| crystal | symmetry | case | theory | interatomic separation r(V-Ge) for the 4 Ge atoms closest to V [angstrom] | k_stretch(V–Ge) for the 4 nearest Ge atoms [eV/Å²] |
|---|---|---|---|---|---|
| alpha-Ge | - | substitutional vanadium, charge state -1, 2 unpaired electrons | DFT-r2SCAN | 2.46 | 7.8 |
| zinc-blende GeSi | No. 216 | vanadium atom occupying a Si lattice site, ordered cell, defect charge -1, 2S = 2 | DFT-r2SCAN | 2.46 | 8.0 |